cubic GaAs, missing Ga atom next to substitutional B on the Ga site, spin-3/2 center with charge 0, near-Cs symmetry; PBEsol on HSE06 geometries (remark: the ground state is unsure; not a gapped ground state in this method); summed spin population Σρ(As) 2.48 electrons; summed spin population Σρ(B) 0.02 electrons; summed spin population Σρ(Ga) 0.50 electrons
rutile GeO2 in P42/mnm, substitutional As on the Ge site, charge 0, spin 1/2, about D2h symmetry; PBEsol on HSE06 geometries (remark: this charge is never the stable one); summed spin population Σρ(As) 0.23 electrons; summed spin population Σρ(Ge) 0.14 electrons; summed spin population Σρ(O) 0.63 electrons